DFT results

## CaMnAlO4 (Pnma)
DFT-HSE06 results
computed least direct gap: 2.57 eV

## (010)-oriented KSrRh3PtBi4 surface (No. 6)
r2SCAN+rVV10 results
surface energy: 0.8 J/m²